DFT results

- LaTeCl (space group P4/nmm): DFT-PBEsol (remark: without LO-TO splitting) highest Γ-point phonon frequency 236 1/cm
- Hg2ZnTe3 (space group C2): DFT-PBE softest optical mode frequency at q = 0 (negative if unstable) 22.03 1/cm
- CoNiGeSi (space group Pm): DFT-PBEsol cell volume per atom 12 Å³ per atom
- TaNbSiGe (space group Pmm2), at a pressure of 1.5 GPa: CHGNet 0.3.0 (machine-learned potential) (remark: doubtful: it relaxed to a cell whose proportions differ from the given one's by over 8%) cell volume per atom 17 Å³ per atom
- Si2GeO6 (space group C222), +2% isotropic strain within the (100) plane: HSE06@PBE theoretical min. direct gap 6.367 eV
- WMoSe4 (space group P-3m1): PBE+D3(BJ) cell volume per atom 20 Å³ per atom
- SnGe6Si (space group R3m), +2% biaxial strain in the (11-20) plane, other dimensions held: DFT-r2SCAN density of states within about 0.2 eV of the Fermi energy 0.018 states/eV per atom
- Li2ZnSnS4 (space group Pmn21): SCAN (remark: doubtful: it includes the strain energy of another functional's geometry) relative energy vs. the I-4 polymorph 5.31 meV atom⁻¹
- Ge5Sn3 (space group P3m1): DFT-PBEsol cell volume per atom 27 Å³ per atom
- SrBF4I (space group F-43m): PET-MAD-S 1.6 (machine-learned potential) ΔE_f -3.0 eV atom⁻¹
- CrTaSe4, two-dimensional structure, +1.6% uniaxial strain along the shortest lattice vector, other dimensions fixed: optB88-vdW net magnetic moment μ 0.4 μB per atom
- GeSiN2O (space group Cm), +1.5% isotropic strain within the (001) plane: DFT (LDA) maximum distance from Si to its first-shell neighbors 1.745 angstrom, (001) out-of-plane strain -0.445 %
- VZr2TaSi4 (space group Pmmm): DFT-PBEsol density of states within about 0.2 eV of the Fermi energy 0.493 states/eV per atom
- Na2O (space group Pnma), +1% uniaxial strain along [100]: DFT-PBE maximum distance from Na to its first-shell neighbors 2.517 angstrom, average Poisson strain -0.250 %
- In4Ga2P5As (space group Pm), -2% isotropic strain within the (100) plane: HSE06@PBE theoretical min. direct gap 1.043 eV
- HfTiN2 (space group P4/mmm), +3% isotropic strain within the (001) plane: DFT-PBEsol cell volume per atom 11 Å³ per atom